Simulation summary

crystal, space group, experiment, functional, result
Mn2Ni8Ga3Al2Si, P4mm, -, r2SCAN, calculated density 7.70 g cm⁻³; E_hull (compound itself excluded from the hull) 41 meV/atom; cohesion energy 4.46 eV atom⁻¹; DOS at the Fermi level 0.48 per eV per atom
RuWO4, No. 30, -, r²SCAN+U, calculated density 9.14 g cm⁻³; DOS at the Fermi level 0.146 per eV per atom
CaInSi, No. 156, -, r2SCAN, calculated density 4.03 g cm⁻³; E_hull (compound itself excluded from the hull) 148 meV/atom; cohesion energy 3.41 eV atom⁻¹; DOS at the Fermi level 0.36 per eV per atom
AcIn3, No. 194, -, r²SCAN+rVV10, calculated density 8.25 g cm⁻³; E_hull (compound itself excluded from the hull) -45 meV/atom; cohesion energy 3.50 eV atom⁻¹; DOS at the Fermi level 0.30 per eV per atom
Mg2Rh3Al5, No. 166, -, r2SCAN, calculated density 5.66 g cm⁻³; E_hull (compound itself excluded from the hull) 106 meV/atom; cohesion energy 4.43 eV atom⁻¹; DOS at the Fermi level 0.26 per eV per atom
LaSi2, P42/mmc, "LaSi2 (ThSi2 type, I41/amd): density = 4.95 g/cm³ (X-ray density)", r2SCAN, calculated density 4.95 g cm⁻³; E_hull (compound itself excluded from the hull) 16 meV/atom; cohesion energy 5.11 eV atom⁻¹; DOS at the Fermi level 0.48 per eV per atom
cubic zinc telluride, -, "density = 5.636 g/cm³ (zincblende), cohesive energy = 2.4 eV per atom", r²SCAN+rVV10, calculated density 5.70 g cm⁻³; E_hull (compound itself excluded from the hull) -363 meV/atom; cohesion energy 2.63 eV atom⁻¹
Y4GaS3, No. 166, -, PBEsol, calculated density 5.06 g cm⁻³; E_hull (compound itself excluded from the hull) 37 meV/atom; DOS at the Fermi level 0.41 per eV per atom
Pa2U2C3, C2/m, -, r2SCAN, calculated density 13.34 g cm⁻³; E_hull (compound itself excluded from the hull) 138 meV/atom; cohesion energy 6.94 eV atom⁻¹; DOS at the Fermi level 0.92 per eV per atom
MnFe2Ge2, No. 51, -, r2SCAN, calculated density 7.36 g cm⁻³; E_hull (compound itself excluded from the hull) 65 meV/atom; cohesion energy 4.11 eV atom⁻¹; DOS at the Fermi level 0.45 per eV per atom
Mg3GaN, No. 221, -, r2SCAN, calculated density 3.38 g cm⁻³; E_hull (compound itself excluded from the hull) 91 meV/atom; cohesion energy 3.01 eV atom⁻¹; DOS at the Fermi level 0.27 per eV per atom
Bi2OSe2, No. 129, -, r2SCAN, calculated density 8.09 g cm⁻³; E_hull (compound itself excluded from the hull) 30 meV/atom; cohesion energy 3.20 eV atom⁻¹
Zr3C2O2, No. 166, -, r2SCAN, calculated density 6.32 g cm⁻³; E_hull (compound itself excluded from the hull) 123 meV/atom; cohesion energy 7.48 eV atom⁻¹; DOS at the Fermi level 0.05 per eV per atom
cubic CaHfF6, -, -, r2SCAN, calculated density 3.60 g cm⁻³; E_hull (compound itself excluded from the hull) 28 meV/atom; cohesion energy 5.86 eV atom⁻¹
wurtzite magnesium telluride, -, "density = 3.86 g/cm³ (wurtzite, calculated density); MgTe (phase not stated): cohesive energy = 132 kcal/mol (four-coordinate structure)", r2SCAN, calculated density 3.73 g cm⁻³; E_hull (compound itself excluded from the hull) -526 meV/atom; cohesion energy 3.05 eV atom⁻¹
Ba5Co2N4, No. 130, -, r2SCAN, calculated density 5.30 g cm⁻³; E_hull (compound itself excluded from the hull) 11 meV/atom; cohesion energy 4.11 eV atom⁻¹